First-principles data

LiYCu4 (F-43m), neutral Cu vacancy, 24-atom cell, from the pure elements
functional: SevenNet-l3i5 (machine-learned potential)
defect formation energy: 1.07 eV

β′-ZnAg (Pm-3m), neutral Ag vacancy, 32-atom cell, Ag-rich
functional: DFT-PBE
defect formation energy: 0.55 eV

AuCuSe8Zr4 (F-43m)
functional: DFT-PBEsol
remark: doubtful
DOS near EF (about ±0.4 eV): 0.394 states/eV per atom

(11-20) Al2Ga2GePd surface (R3m), d_slab = 4.3 Å
functional: DFT-PBE
work function: 4.36 eV

BiH6In (P4/mmm)
functional: DFT-PBEsol
a-axis length: 5.664 Å
lattice parameter c: 3.982 Å

(110) zinc-blende HgTe surface, d_slab = 9.2 Å
functional: DFT-PBEsol
surface energy σ: 0.18 J m-2

Co4Fe3MnP4 (Pm)
functional: SevenNet-l3i5 (machine-learned potential)
cell volume per atom: 10.9 Å³ per atom

(100) Cd3HgMgTe5 surface (Imm2), d_slab = 4.7 Å
functional: DFT-PBE
electron affinity: 3.76 eV

MoSeTe (P-3m1), sheet, 2 layers
functional: RPBE
VBM depth below vacuum: 5.28 eV

(110) zinc-blende OZn surface, d_slab = 8.2 Å
functional: DFT-PBE
electron affinity: 4.74 eV
experiment: OZn (phase not stated): electron affinity = 4.1 eV (from conduction band level)

AlInMg2 (P2/m), V_Al⁰ center, 32-atom host supercell
functional: DFT (LDA)
DOS near EF (about ±0.4 eV): 0.391 states/eV per atom

HfZrBr3Cl5 (P1)
functional: PET-MAD-S 1.6+D3(BJ) (machine-learned potential)
K0: 12 GPa

O7P2Sn (P-1), N_O center (site 5 of 7), 1/28 substitution
functional: DFT-PBE
total magnetization of the cell: 1 Bohr magnetons
largest atomic spin magnetic moment: 0.493 Bohr magnetons

Sn3SiGe4 (P-43m)
functional: DFT-PBEsol
K0: 58 GPa

HfPtS4 (P2/m)
functional: PBE+D3(BJ)
remark: doubtful: the cell's symmetry or starting geometry may have kept it from a lower structure
electron effective mass m*: 0.45 m0

Mo2S3Se (P21/m), two-dimensional structure, N = 2 layers
functional: HSE06@PBE
VBM depth below vacuum: 5.22 eV